First-principles data

Within r²SCAN, a neutral B vacancy in Y5BSe4 in I4/m (40-atom cell) is found to have an average outward breathing displacement of the defect's nearest neighbours of 0.260 Å and a maximum host-atom displacement Δr_max of 0.264 Å.

Within r²SCAN, the point defect Cd_Zn[0] (site 1 of 5) in Zn5Cd2S6Se in R3m, rhombohedral (42-atom cell) is found to have an average outward breathing displacement of the defect's nearest neighbours of 0.156 Å and a maximum host-atom displacement Δr_max of 0.158 Å.

A neutral Ru-on-Al antisite in RuAl12 in Im-3 (26-atom cell) was studied in r²SCAN, where its average outward breathing displacement of the defect's nearest neighbours equals -0.064 Å and its maximum host-atom displacement Δr_max equals 0.233 Å.

Within r²SCAN, the point defect V_Ti[0] (next to 2 C and 4 O) in Ti4CO5 in P-1, triclinic (30-atom cell) is found to have an average outward breathing displacement of the defect's nearest neighbours of 0.119 Å and a maximum host-atom displacement Δr_max of 0.247 Å.

Within r²SCAN, a neutral W vacancy (16-fold site) in V9W4 in R-3m (52-atom cell) is found to have an average outward breathing displacement of the defect's nearest neighbours of -0.001 Å and a maximum host-atom displacement Δr_max of 0.126 Å.

The point defect P_As[0] in Ga3PAsSb in P-4m2, tetragonal (24-atom cell) was studied in r²SCAN, where its average outward breathing displacement of the defect's nearest neighbours equals -0.061 Å and its maximum host-atom displacement Δr_max equals 0.068 Å.

The point defect V_Zn[0] (next to 6 Cu, 2 Pd and 4 Zn) in Zn6Cu5Pd in Cmmm, orthorhombic (36-atom cell) was studied in r²SCAN, where its average outward breathing displacement of the defect's nearest neighbours equals -0.045 Å and its maximum host-atom displacement Δr_max equals 0.069 Å.

Within r²SCAN, the point defect Pt_Al[0] in AlPtY2 in P4/mmm, tetragonal (32-atom cell) is found to have an average outward breathing displacement of the defect's nearest neighbours of 0.000 Å and a maximum host-atom displacement Δr_max of 0.176 Å.

The point defect V_Ta[0] (14-fold site) in WNb3Ta4 in P4/mmm, tetragonal (32-atom cell) was studied in r²SCAN, where its average outward breathing displacement of the defect's nearest neighbours equals -0.025 Å and its maximum host-atom displacement Δr_max equals 0.095 Å.

Within r²SCAN, a neutral Ta vacancy in TaTi5C4Si2 in P-3m1 (48-atom cell) is found to have an average outward breathing displacement of the defect's nearest neighbours of 0.063 Å and a maximum host-atom displacement Δr_max of 0.091 Å.

Within r²SCAN, the point defect V_Pd[0] (13-fold site) in ZnPd2Zr3 in P4mm, tetragonal (24-atom cell) is found to have an average outward breathing displacement of the defect's nearest neighbours of -0.043 Å and a maximum host-atom displacement Δr_max of 0.155 Å.

Within r²SCAN, a neutral S vacancy (site 3 of 3) in TiSn3S7Se in R3m (24-atom cell) is found to have an average outward breathing displacement of the defect's nearest neighbours of 0.067 Å and a maximum host-atom displacement Δr_max of 0.456 Å.

The point defect V_Ga[0] in Al2Ga2P3As in C2, monoclinic (32-atom cell) was studied in GGA-PBEsol, where its average outward breathing displacement of the defect's nearest neighbours equals -0.120 Å and its maximum host-atom displacement Δr_max equals 0.279 Å.

The point defect V_Ga[0] (site 2 of 3) in Al3Ga3N5P in Pm, monoclinic (24-atom cell) was studied in r²SCAN, where its average outward breathing displacement of the defect's nearest neighbours equals -0.104 Å and its maximum host-atom displacement Δr_max equals 0.508 Å.

The point defect V_Co[0] (next to 12 Co) in ZnCo3 in P4/mmm, tetragonal (32-atom cell) was studied in GGA-PBEsol, where its average outward breathing displacement of the defect's nearest neighbours equals -0.045 Å and its maximum host-atom displacement Δr_max equals 0.078 Å.

Within r²SCAN, the point defect V_Sr[0] (20-fold site) in Ga7Ag2Sr3 in C2/m, monoclinic (36-atom cell) is found to have an average outward breathing displacement of the defect's nearest neighbours of -0.093 Å and a maximum host-atom displacement Δr_max of 0.525 Å.

A neutral La vacancy (site 5 of 5) in La12In3Al in P4/mmm (32-atom cell) was studied in r²SCAN, where its average outward breathing displacement of the defect's nearest neighbours equals -0.052 Å and its maximum host-atom displacement Δr_max equals 0.316 Å.

The point defect V_O[0] in RuScBa2O6 in Fm-3m, cubic (30-atom cell) was studied in r²SCAN (remark: not the ground state), where its average outward breathing displacement of the defect's nearest neighbours equals 0.068 Å and its maximum host-atom displacement Δr_max equals 0.139 Å.

A neutral As vacancy (site 2 of 2) in La8As5P in I-4 (28-atom cell) was studied in r²SCAN, where its average outward breathing displacement of the defect's nearest neighbours equals 0.037 Å and its maximum host-atom displacement Δr_max equals 0.091 Å.

A neutral Zr vacancy in ZrRuAl in P31m (27-atom cell) was studied in r²SCAN, where its average outward breathing displacement of the defect's nearest neighbours equals -0.048 Å and its maximum host-atom displacement Δr_max equals 0.245 Å.

Within r²SCAN, the point defect V_Zn[0] (next to 4 Rh and 4 Zn) in Zn5Rh5Sr2 in Pmmm, orthorhombic (24-atom cell) is found to have an average outward breathing displacement of the defect's nearest neighbours of -0.005 Å and a maximum host-atom displacement Δr_max of 0.082 Å.

Within r²SCAN, a neutral Ca vacancy (7-fold site) in Ca4Ga2Al in R-3m (28-atom cell) is found to have an average outward breathing displacement of the defect's nearest neighbours of -0.757 Å and a maximum host-atom displacement Δr_max of 1.408 Å.

The point defect Ti_Sb[0] (next to 2 Pd and 8 Ti) in PdTi10Sb5 in C2, monoclinic (32-atom cell) was studied in r²SCAN, where its average outward breathing displacement of the defect's nearest neighbours equals -0.058 Å and its maximum host-atom displacement Δr_max equals 0.098 Å.

The point defect V_Zn[0] (site 2 of 2) in InZn3Ca4 in I4/mmm, tetragonal (32-atom cell) was studied in r²SCAN, where its average outward breathing displacement of the defect's nearest neighbours equals 0.026 Å and its maximum host-atom displacement Δr_max equals 0.095 Å.

The point defect P_Pd[0] (site 1 of 3) in Pd3MgP in P-1, triclinic (30-atom cell) was studied in r²SCAN, where its average outward breathing displacement of the defect's nearest neighbours equals -0.089 Å and its maximum host-atom displacement Δr_max equals 0.200 Å.

The point defect V_Ga[0] (site 1 of 2) in GaIn2Se2S in P3m1, trigonal (36-atom cell) was studied in r2SCAN+D3(BJ), where its average outward breathing displacement of the defect's nearest neighbours equals -0.555 Å and its maximum host-atom displacement Δr_max equals 1.136 Å.

Within HSE, the point defect V_S[0] (site 1 of 3) in SnLi2GeS4 in Cm, monoclinic (32-atom cell) is found to have an average outward breathing displacement of the defect's nearest neighbours of 0.386 Å and a maximum host-atom displacement Δr_max of 1.320 Å.

The point defect V_Ga[0] (site 1 of 3) in Ga4Pt3RuY2 in P-4m2, tetragonal (30-atom cell) was studied in GGA-PBEsol, where its average outward breathing displacement of the defect's nearest neighbours equals -0.645 Å and its maximum host-atom displacement Δr_max equals 0.660 Å.

A neutral Si-on-Ge antisite (site 3 of 7) in Ge7Si5 in Pm (24-atom cell) was studied in HSE, where its average outward breathing displacement of the defect's nearest neighbours equals -0.032 Å and its maximum host-atom displacement Δr_max equals 0.039 Å.

Within r²SCAN, the point defect Mn_W[0] (site 1 of 2) in WMn3O6 in R-3, rhombohedral (40-atom cell) (remark: not the ground state) is found to have an average outward breathing displacement of the defect's nearest neighbours of 0.022 Å and a maximum host-atom displacement Δr_max of 0.129 Å.

Within r²SCAN, a neutral Ta-on-Ir antisite in TaIr in P4/mmm (32-atom cell) is found to have an average outward breathing displacement of the defect's nearest neighbours of 0.070 Å and a maximum host-atom displacement Δr_max of 0.245 Å.

Within r²SCAN, the point defect P_N[0] (site 3 of 4) in CaP2N4 in Cc, monoclinic (28-atom cell) is found to have an average outward breathing displacement of the defect's nearest neighbours of 0.095 Å and a maximum host-atom displacement Δr_max of 0.582 Å.